Mg4ZnCdSe6 (P1) / DFT (PBEsol) / density: 4.016 g/cm³ / mean distance to the nearest neighbour: 2.519 Å / lattice constant a: 7.234 Å / lattice constant b: 7.236 Å / lattice constant c: 7.244 Å / mean distance from Cd to its 4 nearest neighbours: 2.624 Å
CdHgSeTe (I212121) / r2SCAN meta-GGA / density: 6.699 g/cm³ / mean distance to the nearest neighbour: 2.717 Å / lattice constant a: 6.369 Å / lattice constant b: 6.372 Å / lattice constant c: 12.70 Å / mean distance from the Hg site to its 4 nearest neighbours: 2.767 Å
orthorhombic SnGe2C (Pmm2) / r2SCAN meta-GGA / density: 5.984 g/cm³ / mean distance to the nearest neighbour: 2.181 Å
tetragonal Ni5Au (P4/mmm) / r2SCAN meta-GGA / density: 11.50 g/cm³ / mean distance to the nearest neighbour: 2.461 Å / lattice constant a: 2.610 Å / lattice constant c: 10.39 Å / mean distance from the Au site to its 12 nearest neighbours: 2.688 Å
triclinic Sc4AlIn3O12 (P-1) / HSE06 hybrid DFT / density: 5.490 g/cm³ / mean distance to the nearest neighbour: 2.008 Å / lattice constant a: 5.146 Å / lattice constant b: 5.439 Å / lattice constant c: 8.036 Å / mean distance from Al to its 6 nearest neighbours: 1.942 Å
tetragonal TiSi5Mo2Ru4 (I4/mmm) / r2SCAN meta-GGA / density: 8.271 g/cm³ / mean distance to the nearest neighbour: 2.546 Å / lattice constant a: 4.176 Å / lattice constant c: 18.07 Å / mean distance from Ti to its 8 nearest neighbours: 2.588 Å / mean distance from Si to its 8 nearest neighbours: 2.572 Å
tetragonal BaAg2P2 (I4/mmm) / DFT (PBEsol) / density: 6.771 g/cm³ / mean distance to the nearest neighbour: 2.644 Å / lattice constant a: 4.446 Å / lattice constant c: 10.30 Å / mean distance from the Ag site to its 4 nearest neighbours: 2.642 Å
In4BAs5 (Imm2) / r2SCAN meta-GGA / density: 5.596 g/cm³ / mean distance to the nearest neighbour: 2.423 Å / lattice constant a: 4.112 Å / lattice constant b: 20.73 Å / lattice constant c: 5.880 Å / mean distance from the B site to its 4 nearest neighbours: 2.217 Å